DFT results

Crystal	Space group	Functional	Standard deviation of the oxygen adsorption energy over the BEEF-vdW ensemble [eV]
Ti4NbC4 (3 1 -2)	C2/m	the study of adsorption in BEEF-vdW (on RPBE's structures)	0.48